AuSn4InSb4 (P2), -0.5% uniaxial strain along [001]
functional: PBEsol
remark: doubtful
density of electronic states g(E) within roughly 0.2 eV on either side of the Fermi level: 0.492 states/eV per atom

RhZn2Ga (P2_1/m), (001) biaxial strain, ε = +1%
functional: PBEsol
cell volume per atom: 14.1 Å3/atom

K2NaLaF6 (I4/m), (001) biaxial strain, ε = +1.5%
functional: vdW-DF3-opt1
calculated band-gap energy: 6.02 eV

BeHgGe2N4 (C222)
functional: PET-MAD-S 1.6 (machine-learned potential)
remark: without LO-TO splitting
highest-frequency Γ mode without LO–TO splitting: 984 cm-1